Formula; Symmetry; System; Method; Theoretical electronic band gap [eV]; experiment
Pb₇Bi₄Se₁₃; C2/m; -; HSE06 with spin-orbit coupling; 0.3; band gap 0.29 eV (monoclinic)
InAsTe₃; R3m; -; HSE06 hybrid DFT; 1.0; -
Rb₂Cu₂ZrS₄; C2/m; -; DD-r2SCANH with spin-orbit coupling; 0.9; -
Ba₂BeN₂; C2/m; -; HSE06 hybrid DFT; 1.7; -
Magnéli phase V₅O₉; -; -; HSE06 hybrid DFT; 0.8; band gap 0.2 eV
gamma-In₂S₃; P3̄m1; -; HSE06 hybrid DFT; 1.4; In2S3 (γ, P-3m1): optical gap 1.44 eV (300 K, Sb-doped, absorption)
rock-salt GaN; Fm-3m; -; HSE06 hybrid DFT; 1.9; GaN (hexagonal, P63mc): band gap 3.4 eV
Ti₇GeNb₈Sb₈O₄₈; P1; -; r2SCANh; 3.3; -
Fe₁₅NiP₆₄; C2; -; r2SCAN meta-GGA; 0.3; -
CuC2H4SI; P4/n; -; DD-r2SCANH with spin-orbit coupling; 3.5; -
Cu₁₆CdSnB₁₄Se₃₂; I4̄; no spin; r2SCANh; 1.6; -
pre-perovskite PbTiO₃; I4/m; -; HSE06 hybrid DFT; 3.5; -
Cu16Ga15MoSe24S8; P1; -; HSE06 hybrid DFT; 1.1; -
BiIn₇Se₂₀; Cm; -; HSE06 hybrid DFT; 1.5; -
karrooite (MgTi₂O₅); -; -; evGW0; 5.4; band gap 3.4 eV (pseudobrookite)
GeTa₂O₆; C2/c; -; HSE06 hybrid DFT; 3.4; -
RaZrO₃; Pm3̄m; -; HSE06 hybrid DFT; 4.7; -
Zn₇Sn₈BiAs₁₆; P1; -; HSEsol; 0.0; -
BaB4O7; Pnma; -; DD-r2SCANH with spin-orbit coupling; 10.2; -
Na₆MgZr₃Si₂O₈(PO₄)₄; P1; -; HSE06 hybrid DFT; 6.1; -
LiNbO3-type FeScO₃; -; -; HSE06 hybrid DFT; 4.0; -
Sc₁₈Mo₂O₃₀(SO₆); P3̄; -; r2SCANh; 3.3; -
Ag₁₆ScGa₇Al₈S₃₂; I4̄; -; r2SCANh; 2.8; -
Bi3VO7; P-1; -; G0W0 with spin-orbit coupling; 4.2; -